First-principles data

amorphous Al2O3 with 7.2 OH per nm², reaction O-H* + MoOCl4 → O-MoOCl3* + HCl at a full inhibitor layer of aniline (bound by aniline + OH* → C6H6N* + H2O; 4.5 per nm²), 1.11 nm² cell by rev-vdW-DF2//r2SCAN+rVV10 (remark: not checked against measurements; from a constrained structure, not a true saddle; one patch of a glass that a learned potential made; the slab has a lower form) => transition-state energy referenced to the reactants at infinite separation 2.77 eV, TS energy on the inhibited surface relative to that on the uninhibited surface, each at its best site 3.76 eV
SiO2 glass, reaction Si-O + NH3 → Si-NH2 + H-O of one molecule with one Si-O bond, one typical bond, r = 1.61 Å, θ(Si–O–Si) = 158°, nearest neighbors of attacked Si: 4 O, of leaving O: 2 Si by rev-vdW-DF2 on r2SCAN+rVV10 geometries (remark: barely checked against measurements; a learned potential made the glass; probably about 0.2 eV too low, to judge by coupled cluster on molecules) => saddle-point energy (isolated molecule + pristine glass taken as zero) 1.61 eV
Ru (0001), bare, reaction [C2H5O]* + Hf(OtBu)4 → OtBu* + [C2H5O]Hf(OtBu)3 (Hf(OtBu)4 = tetrakis(tert-butoxo)hafnium) at a full inhibitor layer of ethanol (bound by EtOH → C2H5O* + ½ H2; 5.7 per nm²), cell footprint 1.57 nm² by optB88-vdW//r2SCAN+rVV10 (remark: not checked against measurements; from a constrained structure, not a true saddle) => transition-state energy referenced to the reactants at infinite separation 2.74 eV, activation barrier relative to the adsorbed state 3.89 eV
NH2/NH-terminated amorphous Si3N4 (4.3 NH2/nm², 4.3 NH/nm²), reaction N-H* + Ru(acac)3 → N-Ru(acac)2* + Hacac (Ru(acac)3 = tris(acetylacetonato)ruthenium) at a full inhibitor layer of acetic acid (bound by AcOH + NH2* → C2H3O2* + NH3; 4.3 per nm²), cell footprint 1.16 nm² by optB88-vdW//r2SCAN+rVV10 (remark: not checked against measurements; from a constrained structure, not a true saddle; its edge-sharing tetrahedra may be unusually reactive; one patch of a glass that a learned potential made; the slab has a lower form) => transition-state energy referenced to the reactants at infinite separation 2.56 eV, TS energy on the inhibited surface relative to that on the uninhibited surface, each at its best site 2.42 eV
bare W(110), reaction Hf(NMe2)4 → Hf(NMe2)3* + NMe2* (Hf(NMe2)4 = tetrakis(dimethylamido)hafnium) at a full inhibitor layer of 3-hexyne (bound by hexyne → C6H9* + ½ H2; 3.4 per nm²), less one molecule per cell,, 1.48 nm² cell by r2SCAN+rVV10 (remark: not checked against measurements) => transition-state energy referenced to the reactants at infinite separation 0.44 eV, activation barrier relative to the adsorbed state 1.33 eV, TS energy on the inhibited surface relative to that on the uninhibited surface, each at its best site 4.03 eV, ΔE, separated reactants → adsorbed products -0.25 eV
bare Mo(110), reaction MoOCl4 → MoOCl3* + Cl* at a full inhibitor layer of butanal (bound by butanal → C4H7O* + ½ H2; 5.9 per nm²), 1.54 nm² cell by rev-vdW-DF2//r2SCAN+rVV10 (remark: not checked against measurements; an unconfirmed saddle; the inhibitors move aside, over an unknown barrier) => transition-state energy referenced to the reactants at infinite separation 0.42 eV
bare TiN(100) slab, reaction Ru(chd)(CO)3 → C9H7O3Ru* + H* (by C-H scission, on the surface's metal atoms; Ru(chd)(CO)3 = tricarbonyl(1,3-cyclohexadiene)ruthenium) at a full inhibitor layer of acetylacetone (enol) (bound by Hacac → C5H7O2* + ½ H2; 3.4 per nm²), cell footprint 1.78 nm² by r2SCAN+rVV10 (remark: not checked against measurements; from a constrained structure, not a true saddle) => transition-state energy referenced to the reactants at infinite separation 4.50 eV, TS energy on the inhibited surface relative to that on the uninhibited surface, each at its best site 4.85 eV
amorphous HfO2 with 6.7 OH per 100 Å² of surface, reaction HfCl4 → HfCl3* + Cl* at a full inhibitor layer of 2,2,6,6-tetramethyl-3,5-heptanedione (enol) (bound by Hthd + OH* → C11H19O2* + H2O; 1.7 per nm²), less one molecule per cell,, cell footprint 1.19 nm² by ωB97M-V//r2SCAN+rVV10 (remark: not checked against measurements; one patch of a glass that a learned potential made) => transition-state energy referenced to the reactants at infinite separation -2.58 eV, activation barrier relative to the adsorbed state 0.38 eV, TS energy on the inhibited surface relative to that on the uninhibited surface, each at its best site -0.03 eV, ΔE, separated reactants → adsorbed products -3.16 eV
Cu (111), bare, reaction [C3H6Cl2Si]H* + RuO4 → [C3H6Cl2Si]ORuO2(OH)* at a full inhibitor layer of trichloro(propyl)silane (bound by Si(nPr)Cl3 → SiC3H7Cl2* + Cl*; 2.0 per nm²), cell footprint 1.48 nm² by optB88-vdW//r2SCAN+rVV10 (remark: not checked against measurements; an unconfirmed saddle) => transition-state energy referenced to the reactants at infinite separation 0.49 eV, activation barrier relative to the adsorbed state 1.18 eV